Computed values

1. (43̄1̄1) Co₃Mn₄ surface [R3̄, no. 148]: r2SCAN meta-GGA surface energy per unit area 2.57 J/m^2
2. (110) B₂Cu₂STe₃ surface [C2, no. 5]: r2SCAN meta-GGA surface energy per unit area 0.37 J/m^2